Simulation summary

At the r2SCAN level, an interstitial B atom in Ni$_2$Al$_3$ (P$\bar{3}$m1) (most stable site, B takes a site of Ni and pushes that atom out, B next to 8 Al and 3 Ni, host Ni displaced off the lattice sites) shows a nearest B–Al separation of 2.40 angstrom, a nearest B–Ni separation of 2.65 angstrom and an off-centre distance of boron from the closest ideal nickel site (vacated) of 0.02 angstrom. According to r²SCAN+rVV10, the reaction Ga-O + HCl → Ga-Cl + H-O of one molecule with one Ga-O bond in InGaZnO$_4$ in non-crystalline form (at one 1.87 Å bond picked for a low transition state, with the attacked Ga bonded to 5 O, and the leaving O to 2 Ga and 1 Zn at angles of 115° and 123° to the bond, in the product) (remark: a learned potential made the glass; other bonds change too; the molecule falls apart with no barrier; the attacked bond doesn't fully break) has an internuclear distance r between the attacked gallium and the leaving oxygen of 1.95 angstrom, a distance of the molecule's chlorine atom from the attacked gallium atom of 2.71 angstrom, a distance between the attacking molecule's chlorine and the transferring hydrogen of 2.88 angstrom and a leaving O–transferred H separation of 1.06 angstrom. According to DD-PBE0 on HSE06 geometries, N on O's site next to Si on La's site in hexagonal La2O3 (P-3m1) (charge +1, spin 1/2, on the O site with 6 La at a mean 2.73 Å, about Cs symmetry, nucleus: La with 6 O at 2.39 to 2.73 Å and 1 N at 2.41 Å, 2.41 Å from the atom with the most spin) (remark: this charge is never the stable one) has a N↑ − N↓ in the atom's Voronoi cell of 0.060 electrons. According to PBEsol on r²SCAN+rVV10 geometries, a free-standing (001) slab of monoclinic (P21/c) HfO$_2$ with 6 cation layers (2×1 cell, bare, doped with 2 In for Hf and 1 O vacancy per 53 Å² cell, dopants in the middle layers) (remark: not checked against measurements) has a dopant solution energy per In atom, bixbyite In$_2$O$_3$ consumed and monoclinic HfO$_2$ released of 1.001 eV per In and an unsigned change in vacuum-level step relative to the undoped film of 0.47 eV. According to CCSD(T)//ωB97X-D3(BJ), the gas-phase ion-pair formation e⁻ + Y(OH)(OEt)2 → Y(OEt)2⁺ + OH⁻ + e⁻ (remark: not checked against measurements) has a thermochemical threshold E$_{th}$(0 K) of 8.95 eV. At the r²SCAN with HSE06 band edges level, interstitial Ru in rhombohedral BaTiO3 (R3m) (remark: a lower state may be missing; a charge may not be stable) shows a zero-phonon line for hole capture in charge state +2 of 2.19 eV, a reorganisation energy λ for hole capture by a centre of charge +2 of 0.98 eV, a ⟨ħω⟩ (h⁺ capture, initial q = +2) of 53 meV, a lower bound on the electron–phonon coupling strength (Huang–Rhys S) for hole capture at defect charge +2 of 18.7, a ΔE$_b$ (classical, nonradiative hole capture, q = +2) of 0.37 eV and a full width at half maximum of the emission band at 300 K for hole capture at charge +2 of 0.61 eV. According to r²SCAN molecular dynamics, one impact of a neutral 50 eV Ar atom on pristine (100) facet of TiN (incident at 55° from the normal, on a line that passes 1.00 Å from N at the top and 0.68 Å from Ti 0.2 Å below the top, slab at 0 K, depths below the host's highest atom, negative above it) (remark: one trajectory, not a mean) has a depth of the projectile at t = 0.8 fs of -4.03 angstrom, a depth of the projectile at t = 5 fs of -3.66 angstrom, a depth of the projectile at t = 9.2 fs of -3.29 angstrom, a depth of the projectile at t = 13.4 fs of -2.91 angstrom, a depth of the projectile at t = 17.6 fs of -2.54 angstrom and a depth of the projectile at t = 21.8 fs of -2.17 angstrom. According to PBEsol, a kink in the step along [011] on the (100) surface of Rh (Fm$\bar{3}$m) (unreconstructed, from the vicinal (11 -2 1) surface with kinks 8.0 Å apart and terraces 9.8 Å wide, for the Rh atom with 6 neighbours within 3.20 Å) has a displacement u$_⊥$ from the bulk lattice site (normal to the vicinal plane, positive outwards) of -0.16 angstrom, an average bond length change relative to bulk of -2.9 % and a centre of gravity of the occupied d states referenced to the Fermi energy of -2.22 eV. According to ωB97M-V//r²SCAN+rVV10, SiHCl3 adsorbed on fluorinated anatase TiO2(101), with 5.2 terminal F and 5.2 bridging F per nm² (coverage 0.86 per nm², intact) (remark: not checked against measurements) has an energy of adsorption, negative when adsorption is favorable of -0.36 eV. At the PBEsol ΔSCF on r²SCAN+rVV10 geometries level, a surface S atom (bonded to 2 H; donating an H bond to S; 1.9 Å above the adsorbate-free surface's top heavy atom) beside reacted HCl (split into Cl (on Zn) and H (on S)) on zinc-blende ZnS(110) with as many H$_2$S as top-layer Zn, one in three dissociated to SH and H (coverage 0.82 per nm²) (remark: its lab check passed, but had no case like this; the surface is metastable, as it has a lower form; other products may be lower) shows a S 2p3/2 binding energy (referenced to the vacuum level of the adsorbate-free surface, calibrated to one measured line) of 167.91 eV and an E$_B$(S 2p3/2) − E$_B$(substrate S 2p3/2) of 1.43 eV. According to r²SCAN on r²SCAN+rVV10 geometries, an N atom (bonded to 2 C and Hf, and to Si of the surface; one of 2 alike) of intact adsorbed Hf(NEtMe)4 on bare (010) surface of NiSi (space group Pnma, b < a and b < c) (coverage 0.44 per nm²) (remark: the thin slab distorts; the surface is metastable, as it has a lower form) has a ground-state Bader charge of N of -1.48 e, a Bader atomic charge q(N) in the core-hole final state, hole charge counted of -1.32 e, a gain in QTAIM electron population of the adsorbate due to the core hole (exaggerates the charge transfer) of 0.49 and a spread of initial-state N 1s binding-energy shifts over like sites (maximum minus minimum) of 0.14 eV. At the r²SCAN molecular dynamics level, the recoil ejection of O from the surface of fluorinated wurtzite ZnO(0001), with 5.6 bridging F per nm² (kick along the outward normal to the O atom, which has 4 O-Zn bonds to the surface and lies 1.69 Å below the highest atom, 1.08 nm² cell at 0 K) (remark: not checked against measurements; from the kinematics of one elastic head-on hit from behind, so not a sputtering threshold) shows a minimum He ion energy needed to transfer the threshold recoil energy of 13.6 eV, a minimum Ne ion energy needed to transfer the threshold recoil energy of 8.84 eV, a minimum Ar ion energy needed to transfer the threshold recoil energy of 10.7 eV, a minimum Kr ion energy needed to transfer the threshold recoil energy of 16.2 eV, a minimum Xe ion energy needed to transfer the threshold recoil energy of 22.5 eV and an electron energy at which the maximum energy transfer T$_{max}$ equals the threshold recoil energy of 60.1 keV. At the r²SCAN with semicore states level, an O atom (bonded to 1 Ga and 3 Zn at 1.86 to 2.11 Å) in amorphous gallium zinc oxide with an atomic Ga:Zn ratio of 2:1 (defect-free, quenched sample 5) (remark: such values missed their lab check; a learned potential made the glass) shows a ¹⁷O C_Q of -2.23 MHz. At the rev-vdW-DF2 level, CHCHC(CC)CC on Al/Ru-terminated RuAl(110) shows a smallest bond length between C of the adsorbate and Ru of the surface of 2.01 angstrom, a smallest bond length between C of the adsorbate and Al of the surface of 2.06 angstrom, a maximum C-C bond length within the adsorbate of 1.49 angstrom and a d$_{max}$(C-H) within the adsorbate of 1.11 angstrom. At the PBEsol on HSE06 geometries level, a N substitutional on O next to an O monovacancy in cubic Y$_2$O$_3$ (charge +2, spin 1/2, about C1 symmetry) shows a total nitrogen spin population of 0.79 electrons, a total oxygen spin population of 0.17 electrons and a total yttrium spin population of 0.03 electrons. According to PBEsol (partly with r²SCAN force constants) + T-matrix and Boltzmann transport, a Nb substitutional on Ga in GaN (charge +1, 1 unpaired electron, no free-carrier scattering, 1e20 defects/cm³) (remark: the same calculation in r2SCAN missed its lab check on dopants that give free carriers; the defect's scattering is probably a little low; leaves out scattering by the defect's spin or reorientation; from a small supercell, whose images affect the defect strongly; sensitive to a small gap between the defect's levels) has an average rate of phonon scattering by defects at 1 THz of 0.28 ns⁻¹, an average rate of phonon scattering by defects at 1.5 THz of 2.1 ns⁻¹, an average rate of phonon scattering by defects at 2 THz of 19 ns⁻¹, an average rate of phonon scattering by defects at 3 THz of 97 ns⁻¹, an average rate of phonon scattering by defects at 4 THz of 50 ns⁻¹ and an average rate of phonon scattering by defects at 6 THz of 35 ns⁻¹. At the rev-vdW-DF2 level, the band of the C-H stretch of CH3 bonded to Si (the higher in wavenumber of 2 such; one mode per cell) at the reacting site after the step SiMe3Cl → SiMe3* + Cl* on bare (0001) surface of α-Al$_2$O$_3$ (1.4 nm² cell) (remark: such values missed their lab check in r2SCAN+rVV10; other bonds also changed, which the equation doesn't show; the product may have lower forms) shows a vibrational frequency in the harmonic approximation of 2948 cm^-1. According to r2SCAN, a Zn atom (bonded to 4 O; 3.09 Å from the defect) at an O vacancy with one H 4.1 Å away (charge -1; as H on metal; the missing O was bonded to 1 In and 3 Zn; the metals nearest to the vacant site are In at 1.4 Å, Zn at 1.8 Å, Zn at 2.1 Å, Zn at 2.7 Å and Zn at 3.3 Å) in amorphous In-Zn oxide (In:Zn = 1:3) (remark: such values missed their lab check; a learned potential made the glass; it may ionize in a larger cell; metals trap two of the electrons, and in HSE06 such forms are almost never as stable as charge +1) has a ⁶⁷Zn quadrupole coupling C_Q (eQV_zz/h) of -25.6 MHz and a quadrupolar asymmetry parameter η$_Q$ of 0.68. According to transition-state theory on r²SCAN+rVV10, an isolated Pd adatom on W(100) (remark: this method missed its lab check on barriers; the slab's magnetism may be an artefact) has a per-path rate constant for hopping in the direction with the second-lowest barrier at 25 °C of 0.018 s⁻¹, a per-path rate constant for hopping in the direction with the second-lowest barrier at 100 °C of 12 s⁻¹, a per-path rate constant for hopping in the direction with the second-lowest barrier at 250 °C of 19000 s⁻¹ and a per-path rate constant for hopping in the direction with the second-lowest barrier at 400 °C of 1.2e+06 s⁻¹. At the PBEsol (partly with r²SCAN force constants) + T-matrix and Boltzmann transport level, Sn on C's site in 3C-SiC (F-43m) (charge +3, 3 unpaired electrons, no free-carrier scattering) (remark: the same calculation in r2SCAN missed its lab check on dopants that give free carriers; the defect's scattering is probably a little low; leaves out scattering by the defect's spin or reorientation; may not be converged in the phonon mesh; from a small supercell, whose images affect the defect strongly) shows a lattice thermal conductivity (LTC) with 1 × 10^17 defects/cm^3 at T = 300 K of 480 W/mK, a phonon heat conductivity for 1 × 10¹⁸ defects per cubic centimetre at 300 K of 461 W/mK, a phonon thermal conductivity at 300 K and a defect density of 1 × 10¹⁹ cm⁻³ of 365 W/mK and a lattice thermal conductivity (LTC) with 1 × 10^20 defects/cm^3 at T = 300 K of 161 W/mK. According to BEEF-vdW on rev-vdW-DF2 geometries, an ordered monolayer of the carboxylic acid C9H18O2 (R-COOH → RCOO* + H*, R = octyl, H* on a surface anion) on bare (001)-oriented monoclinic ZrO$_2$ surface (3.73 molecules per nm², 1 per cell) (remark: this kind of calculation missed its lab check; such changes were mostly too negative; the surface may rebuild to a lower form; includes a rearrangement of the surface) has a work function change upon coating (vacuum level shift, no band bending) of -1.59 eV. At the r²SCAN+rVV10//rev-vdW-DF2 level, the reaction Si2H6* → SiH3SiH2* + H* on Ru(0001) precovered with 11.8 F per nm² (1.02 nm² cell) (remark: not checked against measurements; it may split as it lands; an adsorbed state may be short-lived) shows a reaction energy E$_{rxn}$, non-interacting separate adsorbates of -0.33 eV. At the r2SCAN level, a Ga atom (with a share of the trapped electrons; neighbours O at 1.84, 1.89 and 1.93 Å; nearest metal Ga at 2.39 Å; 2.46 Å from the defect) at an O vacancy holding one H (charge -1; as H on metal; the missing O was bonded to 3 Ga; nearest metals Ga at 1.9 Å, Ga at 2.0 Å, Ga at 2.5 Å, Ga at 2.9 Å and Zn at 3.0 Å) in amorphous Ga-Zn oxide (Ga:Zn = 5:1) (remark: not checked against measurements; a learned potential made the glass; metals trap two of the electrons; includes a lasting rearrangement of the glass; without the cell's charged background, about 0.2 eV higher per unit of positive charge; with the core hole its sign may differ) shows an initial-state Ga 1s binding energy relative to the average for gallium in the defect-free film of -0.56 eV and an initial-state contribution to the Ga 1s binding energy shift, referenced to the same atom with no defect present of -0.31 eV. According to r²SCAN ΔSCF, amorphous indium gallium oxide with an atomic In:Ga ratio of 3:1 (defect-free) (remark: such values missed their lab check; a learned potential made the glass) has a shift of the mean BE(O 1s) − BE(In 3d) versus crystalline In$_2$O$_3$, maximum over 8 quenched samples of 0.00 eV and a spread (1 SD) of the change in the mean O 1s − In 3d core-level binding energy separation among 8 quenched structures of 0.03 eV.